DFT results

Crystal & System & Functional & Remark & Result \\
\hline
H interstitial in an amorphous In-W mixed oxide (In:W = 14:1 by moles of metal) & 156-atom supercell, sample 2 & HSE06 + transition-state theory with r2SCAN prefactors & a learned potential made the glass; the activation energy is too high, to judge by measurements on In-Ga-Zn oxides & E$_{a}$ from an Arrhenius fit of the defect diffusivity over 100–400 °C, charge state +1 1.00 eV; lg(D$_{0}$ / cm² s⁻¹), charge state +1, Arrhenius fit over 100–400 °C -1.2 \\
H interstitial in an amorphous Ga-Zn mixed oxide (Ga:Zn = 5:1 by moles of metal) & 174-atom supercell, sample 2 & HSE06 + transition-state theory with r2SCAN prefactors & a learned potential made the glass; the activation energy is too high, to judge by measurements & E$_{a}$ from an Arrhenius fit of the defect diffusivity over 100–400 °C, charge state +1 0.73 eV \\
interstitial H in amorphous In-Sn-Zn oxide (In:Sn:Zn = 4:1:1) & 150-atom sample no. 3 & r2SCAN + transition-state theory & a learned potential made the glass; the activation energy is too high, to judge by measurements on In-Ga-Zn oxides & E$_{a}$ from an Arrhenius fit of the defect diffusivity over 100–400 °C, charge state +1 1.09 eV; lg(D$_{0}$ / cm² s⁻¹), charge state +1, Arrhenius fit over 100–400 °C -1.2 \\
H interstitial in an amorphous Sn-Zn mixed oxide (Sn:Zn = 1:1 by moles of metal) & 155-atom supercell, sample 2 & r2SCAN + transition-state theory & a learned potential made the glass; the activation energy is too high, to judge by measurements on In-Ga-Zn oxides & E$_{a}$ from an Arrhenius fit of the defect diffusivity over 100–400 °C, charge state +1 1.07 eV; lg(D$_{0}$ / cm² s⁻¹), charge state +1, Arrhenius fit over 100–400 °C -2.4 \\
H interstitial in an amorphous In-Sn mixed oxide (In:Sn = 5:1 by moles of metal) & 155-atom supercell, sample 4 & HISS + transition-state theory with r2SCAN prefactors & a learned potential made the glass; the activation energy is too high, to judge by measurements on In-Ga-Zn oxides & E$_{a}$ from an Arrhenius fit of the defect diffusivity over 100–400 °C, charge state +1 1.51 eV; lg(D$_{0}$ / cm² s⁻¹), charge state +1, Arrhenius fit over 100–400 °C -1.2 \\
interstitial H in amorphous In-Sn-Zn oxide (In:Sn:Zn = 1:1:1) & 150-atom sample no. 3 & DD-PBE0 + transition-state theory with r2SCAN prefactors & a learned potential made the glass; the activation energy is too high, to judge by measurements on In-Ga-Zn oxides & E$_{a}$ from an Arrhenius fit of the defect diffusivity over 100–400 °C, charge state +1 1.00 eV; lg(D$_{0}$ / cm² s⁻¹), charge state +1, Arrhenius fit over 100–400 °C -3.2 \\
H interstitial in an amorphous In-Hf mixed oxide (In:Hf = 5:1 by moles of metal) & 155-atom supercell, sample 1 & HSE06 (relaxed in HSE06) + transition-state theory with r2SCAN prefactors & a learned potential made the glass; the activation energy is too high, to judge by measurements on In-Ga-Zn oxides & E$_{a}$ from an Arrhenius fit of the defect diffusivity over 100–400 °C, charge state +1 1.27 eV; lg(D$_{0}$ / cm² s⁻¹), charge state +1, Arrhenius fit over 100–400 °C -1.3 \\
H interstitial in an amorphous Ga-Zn mixed oxide (Ga:Zn = 1:1 by moles of metal) & 162-atom supercell, sample 7 & HSE06 (relaxed in HSE06) + transition-state theory with r2SCAN prefactors & a learned potential made the glass; the activation energy is too high, to judge by measurements & E$_{a}$ from an Arrhenius fit of the defect diffusivity over 100–400 °C, charge state +1 1.13 eV; lg(D$_{0}$ / cm² s⁻¹), charge state +1, Arrhenius fit over 100–400 °C -2.1 \\
H_i in a-In-Ga-Sn-O (In:Ga:Sn = 4:1:1) & 155-atom supercell, sample 3 & HSE06 + transition-state theory with r2SCAN prefactors & a learned potential made the glass; the activation energy is too high, to judge by measurements on In-Ga-Zn oxides; the highest saddle's energy is only estimated & E$_{a}$ from an Arrhenius fit of the defect diffusivity over 100–400 °C, charge state +1 1.28 eV; lg(D$_{0}$ / cm² s⁻¹), charge state +1, Arrhenius fit over 100–400 °C -1.5 \\
H_i in a-In-Ga-Zn-O (In:Ga:Zn = 2:1:1) & 171-atom supercell, sample 3 & DD-PBE0 + transition-state theory with r2SCAN prefactors & a learned potential made the glass; the activation energy is too high, to judge by measurements & E$_{a}$ from an Arrhenius fit of the defect diffusivity over 100–400 °C, charge state +1 1.30 eV; lg(D$_{0}$ / cm² s⁻¹), charge state +1, Arrhenius fit over 100–400 °C -0.5 \\
V_O defect in amorphous Ga$_{2}$O$_{3}$ & 180-atom supercell, sample 1 & HSE06 + transition-state theory with r2SCAN prefactors & a learned potential made the glass; not checked against measurements & E$_{a}$ from an Arrhenius fit of the defect diffusivity over 100–400 °C, charge state +2 2.04 eV; lg(D$_{0}$ / cm² s⁻¹), charge state +2, Arrhenius fit over 100–400 °C -0.4 \\
a-In$_{2}$O$_{3}$ with interstitial H & 180-atom supercell, sample 7 & HSE06 + transition-state theory with r2SCAN prefactors & a learned potential made the glass; the activation energy is too high, to judge by measurements & E$_{a}$ from an Arrhenius fit of the defect diffusivity over 100–400 °C, charge state +1 1.09 eV; lg(D$_{0}$ / cm² s⁻¹), charge state +1, Arrhenius fit over 100–400 °C -2.3 \\
H interstitial in an amorphous In-Ga mixed oxide (In:Ga = 1:2 by moles of metal) & 180-atom supercell, sample 1 & HISS + transition-state theory with r2SCAN prefactors & a learned potential made the glass; the activation energy is too high, to judge by measurements & E$_{a}$ from an Arrhenius fit of the defect diffusivity over 100–400 °C, charge state +1 1.35 eV; lg(D$_{0}$ / cm² s⁻¹), charge state +1, Arrhenius fit over 100–400 °C -2.0 \\
interstitial H in amorphous In-Ge oxide (In:Ge = 5:1) & 155-atom sample no. 1 & r2SCAN + transition-state theory & a learned potential made the glass; the activation energy is too high, to judge by measurements on In-Ga-Zn oxides & E$_{a}$ from an Arrhenius fit of the defect diffusivity over 100–400 °C, charge state +1 0.79 eV; lg(D$_{0}$ / cm² s⁻¹), charge state +1, Arrhenius fit over 100–400 °C -2.5 \\
H interstitial in an amorphous In-Si mixed oxide (In:Si = 14:1 by moles of metal) & 152-atom supercell, sample 3 & r2SCAN + transition-state theory & a learned potential made the glass; the activation energy is too high, to judge by measurements on In-Ga-Zn oxides & E$_{a}$ from an Arrhenius fit of the defect diffusivity over 100–400 °C, charge state +1 1.31 eV; lg(D$_{0}$ / cm² s⁻¹), charge state +1, Arrhenius fit over 100–400 °C -1.1 \\
H_i in a-In-Si-Zn-O (In:Si:Zn = 3:1:2) & 145-atom supercell, sample 6 & HSE06 (relaxed in HSE06) + transition-state theory with r2SCAN prefactors & a learned potential made the glass; the activation energy is too high, to judge by measurements on In-Ga-Zn oxides & E$_{a}$ from an Arrhenius fit of the defect diffusivity over 100–400 °C, charge state +1 1.06 eV; lg(D$_{0}$ / cm² s⁻¹), charge state +1, Arrhenius fit over 100–400 °C -1.8 \\